Crystal	Symmetry	Case	Method	Result
SiO2	P6222	-3% biaxial strain in the (10-10) plane	Vashishta (force field)	lowest q = 0 optical phonon frequency ν_opt (minus sign if imaginary) -125.0 cm^-1
ordered Hf0.5Zr0.5Se2	Cmmm	on the lattice of HfVSe4	DFT (PBEsol)	DOS near E_F (about ±0.2 eV) 0.108 states/eV per atom
Ta4S3Se5	Pm	+1% biaxial strain in the (001) plane	PBE+D3(BJ)	cell parameter a 5.910 Å; lattice parameter b 3.410 Å; c lattice constant 12.48 Å; calculated density 8.021 g cm⁻³; average nearest-neighbor distance 2.523 Å; distance from sulfur to the closest atom in its first coordination shell 2.458 Å
ScYAl2O6	P-3m1	at 10 GPa	DFT (PBE)	cell volume per atom 10.8 Å3/atom